DFT results

Selenium substituting for phosphorus (SeP) in NaCl-type neptunium monophosphide (6.25% Se substitution) was studied in PBEsol, where its unit-cell parameter a equals 5.533 Å, its mean dopant–neighbour distance over the 6 closest atoms equals 2.816 Å and its ΔV_atom/V_atom equals 0.625 %.